First-principles data

When discandium carbide (Sc2C) (space group P-3m1) is calculated with DFT-PBEsol, the average DOS within approximately ±0.2 eV of the Fermi level is 0.909 states/eV per atom and the mean Fermi velocity ⟨v_F⟩ is 2.095 10⁵ m/s.
When ScBN2 (space group R-3m) is calculated with SevenNet-0 (machine-learned potential), the atomic volume is 8.4 Å3/atom.